a mean-field microkinetic model on rev-vdW-DF2 (worse than guessing on published processes) gives thermal ALD of TiSi2 on Si-terminated C54-TiSi2(111) from Ti(N(CH3)2)2Cl2, then SiCl4, then H2 (doses: 10 Pa for 2 s then 100 Pa for 10 s then 100 Pa for 10 s, with 5 s purges) (remark: this model missed its lab check; growth from the precursor alone may be false; the model has no sink for the precursor's carbon, so any that stays limits growth; saturation is unsure, as dense layers rebuild the surface; no growth of TiSi2, with solid C favoured; that may be false, as this functional puts deposition too far uphill; the precursor alone deposits more if its residues can form a compound) a net GPC (Si, 400 °C) of 0.036 atoms/nm² and a net GPC (Ti, 400 °C) of 0.019 atoms/nm².
a mean-field microkinetic model on rev-vdW-DF2 (worse than guessing on published processes) predicts that thermal ALD of TaSi2 on Si-terminated TaSi2(10-12) from Ta(N(CH3)2)5, then SiCl4, then H2 (doses: 10 Pa for 2 s then 100 Pa for 10 s then 100 Pa for 10 s, with 5 s purges) (remark: this model missed its lab check; the model has no sink for the precursor's carbon, so any that stays limits growth; saturation is unsure, as dense layers rebuild the surface; no growth of TaSi2, with solid Si3N4 favoured; that may be false, as this functional puts deposition too far uphill) has a net GPC (Si, 100 °C) of 0.00 atoms/nm² and a net GPC (Ta, 100 °C) of 0.00 atoms/nm².